{"compound": "O₃₂VY₁₅", "space_group": "No. 8", "system": "(010)-oriented surface", "method": "r2SCAN", "surface energy [J/m²]": 1.3}
{"compound": "chalcopyrite CdSb₂Sn", "system": "(110)-oriented surface", "method": "r2SCAN+rVV10", "surface energy [J/m²]": 0.6}
{"compound": "Ni₁₃Zn₃", "space_group": "No. 38", "system": "(011)-oriented surface", "method": "r2SCAN", "surface energy [J/m²]": 2.0}
{"compound": "AlCo₂O₄", "space_group": "No. 74", "system": "(001)-oriented surface", "method": "r2SCAN", "surface energy [J/m²]": 1.7}
{"compound": "MoO₆Sr₂Zn", "space_group": "No. 87", "system": "(112)-oriented surface", "method": "r2SCAN", "surface energy [J/m²]": 1.0}
{"compound": "Ba3ZrRu2O9", "space_group": "P63/mmc", "system": "(10-11) surface", "method": "r2SCAN", "surface energy [J/m²]": 1.3}
{"compound": "Pd₃Te₄", "space_group": "No. 12", "system": "(201̄)-oriented surface", "method": "RPBE", "surface energy [J/m²]": 0.1}
{"compound": "O₈SnTiZr₂", "space_group": "No. 3", "system": "(111̄)-oriented surface", "method": "r2SCAN", "surface energy [J/m²]": 1.3}
{"compound": "ordered Mg₀.₂Cd₀.₈O", "space_group": "No. 82", "system": "(132)-oriented surface", "method": "r2SCAN", "surface energy [J/m²]": 1.0}
{"compound": "NTi₂", "space_group": "No. 63", "system": "(001)-oriented surface, same facet, different termination", "method": "r2SCAN", "surface energy [J/m²]": 2.0}
{"compound": "Dy₂PdTb", "space_group": "No. 62", "system": "(010)-oriented surface", "method": "PBEsol", "surface energy [J/m²]": 1.2}
{"compound": "BaLa₂O₇Sc₂", "space_group": "No. 139", "system": "(100)-oriented surface", "method": "r2SCAN", "surface energy [J/m²]": 1.1}
{"compound": "HfTiW4", "space_group": "F-43m", "system": "(210) surface", "method": "r2SCAN", "surface energy [J/m²]": 3.3}
{"compound": "PtGa", "space_group": "P213", "system": "(100) surface", "method": "r2SCAN", "surface energy [J/m²]": 1.1}
{"compound": "Ru₅Sc₄Ta", "space_group": "No. 123", "system": "(001)-oriented surface", "method": "r2SCAN", "surface energy [J/m²]": 2.2}
{"compound": "Ba₃MgTl", "space_group": "No. 26", "system": "(102)-oriented surface", "method": "r2SCAN+rVV10", "surface energy [J/m²]": 0.5}
{"compound": "LaMg6Ge2", "space_group": "P-3m1", "system": "(11-20) surface", "method": "r2SCAN", "surface energy [J/m²]": 0.6}
{"compound": "CaP₂Sr₂", "space_group": "No. 36", "system": "(150)-oriented surface", "method": "r2SCAN", "surface energy [J/m²]": 0.7}
{"compound": "Cu2GaBSe4", "space_group": "I-4", "system": "(101) surface", "method": "r2SCAN+rVV10", "surface energy [J/m²]": 0.6}
{"compound": "BiLiNa", "space_group": "No. 59", "system": "(001)-oriented surface", "method": "r2SCAN+rVV10", "surface energy [J/m²]": 0.4}
{"compound": "ordered YTe₀.₈Se₀.₂", "space_group": "No. 87", "system": "(110)-oriented surface", "method": "r2SCAN+rVV10", "surface energy [J/m²]": 0.7}
{"compound": "LaZn4", "space_group": "I4/mmm", "system": "(001) surface", "method": "r2SCAN+rVV10", "surface energy [J/m²]": 1.4}
{"compound": "CaTi3O7", "space_group": "Pnma", "system": "(100) surface", "method": "r2SCAN", "surface energy [J/m²]": 0.6}
{"compound": "BiInSn₂", "space_group": "No. 122", "system": "(116)-oriented surface", "method": "r2SCAN+rVV10", "surface energy [J/m²]": 0.5}
{"compound": "Ga₂MgN₄Si", "space_group": "No. 121", "system": "(102)-oriented surface", "method": "r2SCAN", "surface energy [J/m²]": 2.2}
{"compound": "B₂O₆Pb₃", "space_group": "No. 12", "system": "(001)-oriented surface", "method": "r2SCAN", "surface energy [J/m²]": 0.1}
{"compound": "O₄PRbZn", "space_group": "No. 4", "system": "(201̄)-oriented surface", "method": "r2SCAN", "surface energy [J/m²]": 0.5}
{"compound": "CuKNa₂O₂", "space_group": "No. 107", "system": "(100)-oriented surface", "method": "r2SCAN+rVV10", "surface energy [J/m²]": 0.6}
{"compound": "Ga₅La₃O₁₂", "space_group": "No. 230", "system": "(110)-oriented surface", "method": "r2SCAN", "surface energy [J/m²]": 1.2}
{"compound": "CePt2Au3", "space_group": "Imm2", "system": "(211) surface", "method": "r2SCAN", "surface energy [J/m²]": 1.3}
{"compound": "CuPt₇Rh₁₆", "space_group": "No. 8", "system": "(201)-oriented surface", "method": "r2SCAN", "surface energy [J/m²]": 2.5}
{"compound": "ordered In₀.₅GaAl₀.₅O₃", "space_group": "No. 15", "system": "(100)-oriented surface", "method": "r2SCAN", "surface energy [J/m²]": 1.2}